| compound | system | method | remark | result |
|---|---|---|---|---|
| mono-F-terminated Si(100)-(2×1) (one F bonded to each dimer atom) | etch step F2(g) → F (on a further Si and a further Si) + F (on its neighbour Si), with the surface's Si-Si parted (the first reaction of F2 near the Ge-Si dimer bond of (*Si)2(*SiF)GeF; Ge in place of the reacting Si atom), 1.18 nm² cell | transition-state theory on HSE06-D3(BJ)//r2SCAN+rVV10 | r2SCAN+rVV10 missed its lab check on barriers; another bond may react more easily | log10 of the gas-surface reaction rate per open site in s⁻¹ at 1 Torr and 25 °C, gas phase as the initial state -0.4; log10 of the gas-surface reaction rate per open site in s⁻¹ at 1 Torr and 250 °C, gas phase as the initial state 1.0; log10 of the gas-surface reaction rate per open site in s⁻¹ at 1 Torr and 600 °C, gas phase as the initial state 1.9 |
| a-SiO2 (1.4 free OH nm⁻²) | etch step (*O)3SiF + HF(g) → (*O)2SiF2 + *OH (HF breaking the Si-O back bond, with a neighbouring group of the surface as the proton's relay), at the Si that starts bonded to F at 1.58, O at 1.62, O at 1.64 and O at 1.66 Å, whose 1.62 Å bond breaks, 1.45 nm² cell | transition-state theory on r2SCAN+rVV10 | this method missed its lab check on barriers; one patch of a glass that a learned potential made; one site of one small amorphous model; the surface is metastable, as it has a lower form | log10 of the elementary-step rate per free surface site in s⁻¹ from the gas at p = 1 Torr and T = 25 °C -15.8; log10 of the elementary-step rate per free surface site in s⁻¹ from the gas at p = 1 Torr and T = 250 °C -8.0; log10 of the elementary-step rate per free surface site in s⁻¹ from the gas at p = 1 Torr and T = 600 °C -3.7; log10(k/s⁻¹) for barrier crossing from the adsorbed state at 25 °C -13.0; log10(k/s⁻¹) for barrier crossing from the adsorbed state at 250 °C -2.3; log10(k/s⁻¹) for barrier crossing from the adsorbed state at 600 °C 3.3 |